[r²SCAN] orthorhombic PdPt₆Zn₅ in Immm, No. 71: elastic tensor component C44 = 81.5 GPa, elastic tensor component C55 = 102 GPa, elastic tensor component C66 = 82.5 GPa
[r2SCAN+U] orthorhombic Ba₂NiF₆ in Cmce, No. 64: EFG V_zz (Ba) = -0.91 ×10²¹ V/m², EFG asymmetry parameter η at the Ba site = 0.69, magnitude of C_Q(Ba) = 5.22 MHz, highest-frequency Ba NQR line = 2.81 MHz, EFG V_zz (Ni) = 19.0 ×10²¹ V/m², EFG asymmetry parameter η at the Ni site = 0.00
[r²SCAN] orthorhombic K₂PbO₃ in Pnma, No. 62: mean K Bader volume = 20.0 Å^3, mean Pb Bader volume = 17.3 Å^3, mean O Bader volume = 17.7 Å^3
[r²SCAN] La4NiGe2 in P21/m: heat of formation = -0.64 eV/atom
[r²SCAN] orthorhombic Mo₂NiB₂ in Immm, No. 71: imaginary part of the dielectric constant due to interband transitions at 3 eV = 20, imaginary part of the dielectric constant due to interband transitions at 5 eV = 12
[r²SCAN] tetragonal YRuRhP₂ in I4̄m2, No. 119: lightness in the CIE L*a*b* color space = 75, a* = 2, CIELAB yellow-blue coordinate b* = 4, chroma (C*_ab) = 4
[r2SCAN+rVV10] monoclinic Rb₂Ag₂USe₄ in C2/m, No. 12: effective mass of electrons along the crystallographic b axis = 3.2 m₀, m_e* along a = 25 m₀
[r²SCAN] orthorhombic CeIrSb in Pnma, No. 62: largest sphere-integrated spin magnetic moment = 0.79 Bohr magnetons, energy of the most stable non-altermagnetic spin configuration with respect to the most stable altermagnetic one = -4.3 meV per magnetic atom
[r2SCAN+U] monoclinic Ca₂Cr₂O₇ in C2/m, No. 12: mean Ca Bader volume = 12.5 Å^3, mean Cr Bader volume = 7.6 Å^3, mean O Bader volume = 17.0 Å^3
[r²SCAN] rhombohedral SrAg₃S₃ in R3̄, No. 148: hyperbolic spectral bandwidth Δ(ħω) = 0.38 eV, interband ε_2 averaged over 800–2500 nm = 4.5
[r²SCAN] cubic Ba₂AgTaO₆ in Fm3̄m, No. 225: EFG V_zz (Ag) = 0.06 ×10²¹ V/m², EFG asymmetry parameter η at the Ag site = 0.00, EFG V_zz (Ba) = -0.01 ×10²¹ V/m², EFG asymmetry parameter η at the Ba site = 0.00, magnitude of C_Q(Ba) = 0.057 MHz, highest-frequency Ba NQR line = 0.029 MHz
[r2SCAN+rVV10] triclinic Mg₂ScCl₆ in P1̄, No. 2: hole effective mass along a direction 26° from [11̄1̄] = 5.4 m₀, hole effective mass along a direction 15° from [111̄] = 9.0 m₀